DFT results

According to r2SCAN on HSE06 geometries, a defect pair of a Ta-for-Hf substitution and a Ca-for-Hf substitution in baddeleyite-type HfO₂ (charge 0, spin 1/2, about C1 symmetry, nucleus: O with 1 O at 2.12 Å and 4 Hf at 2.21 to 2.36 Å, 2.12 Å from the atom with the most spin) (remark: this charge is never the stable one; in a test radical the isotropic part was over 25% off the all-electron value) has an isotropic part of the ¹⁷O hyperfine tensor of -85.9 MHz and a ¹⁷O dipolar hyperfine coupling T (A∥ = a_iso + 2T) of -59.7 MHz.
At the PBEsol on HSE06 geometries level, a defect pair of a Nb-for-Zr substitution and a F-for-O substitution in monoclinic ZrO₂ (charge 0, spin 1, on the O site with 3 Zr at a mean 2.09 Å, about C1 symmetry, nucleus: O with 3 Zr at 2.14 to 2.24 Å and 1 Nb at 2.18 Å, 2.18 Å from the atom with the most spin) shows an isotropic part of the ¹⁷O hyperfine tensor of 2.73 MHz, a ¹⁷O dipolar hyperfine coupling T (A∥ = a_iso + 2T) of 1.50 MHz, a ¹⁷O quadrupolar coupling constant C_Q of -1.57 MHz and a ∫(ρ↑ − ρ↓) dV over the atom's Voronoi cell of 0.060 electrons.
According to HSE06, a defect pair of a Zr-for-Al substitution and a Zn-for-Al substitution in corundum (Al₂O₃) (charge -1, spin 1/2, about C1 symmetry, nucleus: O with 2 Al at 1.78 to 1.88 Å, 1 Zn at 1.95 Å and 1 Zr at 2.14 Å, 2.14 Å from the atom with the most spin) has an isotropic part of the ¹⁷O hyperfine tensor of -7.54 MHz, a ¹⁷O dipolar hyperfine coupling T (A∥ = a_iso + 2T) of -3.56 MHz, a ¹⁷O quadrupolar coupling constant C_Q of 2.50 MHz, an asymmetry parameter η of 0.55, a ∫(ρ↑ − ρ↓) dV over the atom's Voronoi cell of 0.039 electrons and an atomic s spin population ρ_s (PAW sphere) of 0.001 electrons.
According to r2SCAN on HSE06 geometries, a defect pair of a Ta-for-Hf substitution and a Mg-for-Hf substitution in ZrHfO₄ (Pc, No. 7) (polar orthorhombic phase, Hf and Zr in alternate (001) planes, charge 0, spin 1/2, about C1 symmetry, nucleus: O with 2 Hf at 2.02 to 2.21 Å and 1 Zr at 2.17 Å, 2.62 Å from the atom with the most spin) (remark: in a test radical the isotropic part was over 25% off the all-electron value) has an isotropic part of the ¹⁷O hyperfine tensor of -15.8 MHz and a ¹⁷O dipolar hyperfine coupling T (A∥ = a_iso + 2T) of -14.1 MHz.